When the reaction Ni(EtCp)2* → Ni(cyclo[C(CHCH3)CHCHCHCH])(EtCp)* + H* on Ni(111) is calculated with harmonic transition-state theory on optB88-vdW//rev-vdW-DF2 (remark: the same calculation in rev-vdW-DF2 missed its lab check on barriers), the log10 k_fwd (s⁻¹) at 200 °C is 8.2, the log10 k_fwd (s⁻¹) at 300 °C is 9.1, the log10 k_fwd (s⁻¹) at 400 °C is 9.7, the log10 of the reverse rate coefficient in s⁻¹ per surface site at 300 °C, for unit coverages of the reacting species is -4.4 and the log10 of the reactive sticking coefficient at 300 °C is 0.0.
We ran harmonic transition-state theory on r2SCAN+rVV10//rev-vdW-DF2 on the reaction W(CH3)6* → W(CH3)5* + CH3* on W(110) (remark: the same calculation in rev-vdW-DF2 missed its lab check on barriers) and found that its log10 k_fwd (s⁻¹) at 200 °C is 12.0, its log10 k_fwd (s⁻¹) at 300 °C is 12.0, its log10 k_fwd (s⁻¹) at 400 °C is 11.9, its log10 of the reverse rate coefficient in s⁻¹ per surface site at 300 °C, for unit coverages of the reacting species is -27.8 and its log10 of the reactive sticking coefficient at 300 °C is 0.0.
We ran harmonic transition-state theory on r2SCAN+rVV10//rev-vdW-DF2 on the reaction CH3C(CH2)N* → CH3C(CH)N* + H* on Al/Ni-terminated NiAl(110) (remark: the same calculation in rev-vdW-DF2 missed its lab check on barriers) and found that its log10 k_fwd (s⁻¹) at 200 °C is 8.2, its log10 k_fwd (s⁻¹) at 300 °C is 9.0, its log10 k_fwd (s⁻¹) at 400 °C is 9.7 and its log10 of the reverse rate coefficient in s⁻¹ per surface site at 300 °C, for unit coverages of the reacting species is 7.8.
When the reaction Ru(EtCp)(dmpd)* → Ru(cyclo[C(CHCH3)CHCHCHCH])(dmpd)* + H* on Ru(0001) precovered with 5.0 H per nm² (1.59 nm² cell, dmpd: 2,4-dimethylpentadienyl) is calculated with harmonic transition-state theory on r2SCAN+rVV10//rev-vdW-DF2 (remark: the same calculation in rev-vdW-DF2 missed its lab check on clean surfaces' barriers; the search may have missed a lower arrangement of the layer; may be too fast, as any rise to the separated fragments isn't counted), the log10 k_fwd (s⁻¹) at 200 °C is 11.4, the log10 k_fwd (s⁻¹) at 300 °C is 11.7 and the log10 k_fwd (s⁻¹) at 400 °C is 11.9.
We ran harmonic transition-state theory on rev-vdW-DF2 on the surface reaction Rh(acac)3(ads) → Rh(acac)2(ads) + acac(ads) on Rh(111) at an initial H coverage of 7.6 nm⁻² (1.57 nm² cell, acac: acetylacetonate) (remark: this method missed its lab check on clean surfaces' barriers; no saddle, and the path may rise further; may be too fast, as any rise to the separated fragments isn't counted) and found that its log10 k_fwd (s⁻¹) at 200 °C is 0.1, its log10 k_fwd (s⁻¹) at 300 °C is 2.5 and its log10 k_fwd (s⁻¹) at 400 °C is 4.1.
When the reaction TiHCl* → TiH* + Cl* on N/Ti-terminated TiN(100) is calculated with harmonic transition-state theory on optB88-vdW//rev-vdW-DF2 (remark: the same calculation in rev-vdW-DF2 missed its lab check on barriers), the log10 k_fwd (s⁻¹) at 200 °C is -3.7, the log10 k_fwd (s⁻¹) at 300 °C is -0.9, the log10 k_fwd (s⁻¹) at 400 °C is 1.2 and the log10 of the reverse rate coefficient in s⁻¹ per surface site at 300 °C, for unit coverages of the reacting species is 11.8.
When the reaction CH* → C* + H* on Si/Ti-terminated C54-TiSi2(131) (axes a < b < c) is calculated with harmonic transition-state theory on optB88-vdW//rev-vdW-DF2 (remark: the same calculation in rev-vdW-DF2 missed its lab check on barriers), the log10 k_fwd (s⁻¹) at 200 °C is -2.8, the log10 k_fwd (s⁻¹) at 300 °C is 0.0 and the log10 k_fwd (s⁻¹) at 400 °C is 1.9.
When N₂H₄(ads) → 2 NH₂(ads) on Mo(110) with 8.9 preadsorbed Cl atoms per nm² (in-plane cell area 1.12 nm²) is calculated with harmonic transition-state theory on rev-vdW-DF2 (remark: this method missed its lab check on clean surfaces' barriers; the layer rearranges into a higher form than its reference, and a lower one may exist), the log10 k_fwd (s⁻¹) at 200 °C is 6.7, the log10 k_fwd (s⁻¹) at 300 °C is 7.9, the log10 k_fwd (s⁻¹) at 400 °C is 8.8 and the log10 of the reverse rate coefficient in s⁻¹ per surface site at 300 °C, for unit coverages of the reacting species is -8.0.
We ran harmonic transition-state theory on rev-vdW-DF2 on the dissociation of adsorbed BHCl into adsorbed BH and Cl on Co(0001) (remark: this method missed its lab check on barriers) and found that its log10 k_fwd (s⁻¹) at 200 °C is 7.6, its log10 k_fwd (s⁻¹) at 300 °C is 8.4, its log10 k_fwd (s⁻¹) at 400 °C is 9.0 and its log10 of the reverse rate coefficient in s⁻¹ per surface site at 300 °C, for unit coverages of the reacting species is 6.4.
We ran harmonic transition-state theory on rev-vdW-DF2 on the dissociation of adsorbed CH₂N into adsorbed CH₂ and N on Ir(111) (remark: this method missed its lab check on barriers) and found that its log10 k_fwd (s⁻¹) at 200 °C is -3.0, its log10 k_fwd (s⁻¹) at 300 °C is -0.1, its log10 k_fwd (s⁻¹) at 400 °C is 2.0 and its log10 of the reverse rate coefficient in s⁻¹ per surface site at 300 °C, for unit coverages of the reacting species is 0.1.
We ran harmonic transition-state theory on rev-vdW-DF2 on the fragmentation of surface-bound MoO(HCl)NCl into surface-bound MoONCl and HCl on the (001) face of beta-Mo₂N terminated by molybdenum and nitrogen (remark: this method missed its lab check on barriers; a bond is so stretched that an adsorbate may be little more than its pieces) and found that its log10 k_fwd (s⁻¹) at 200 °C is 9.2, its log10 k_fwd (s⁻¹) at 300 °C is 9.8 and its log10 k_fwd (s⁻¹) at 400 °C is 10.3.
We ran harmonic transition-state theory on optB88-vdW//rev-vdW-DF2 on the surface reaction SiH₂F* → SiH₂* + F* on the Si-terminated IrSi(011) surface (axes b < a < c) (remark: the same calculation in rev-vdW-DF2 missed its lab check on barriers; the saddle has no imaginary mode on a rigid slab) and found that its log10 k_fwd (s⁻¹) at 200 °C is 9.4, its log10 k_fwd (s⁻¹) at 300 °C is 10.0, its log10 k_fwd (s⁻¹) at 400 °C is 10.4 and its log10 of the reverse rate coefficient in s⁻¹ per surface site at 300 °C, for unit coverages of the reacting species is 7.1.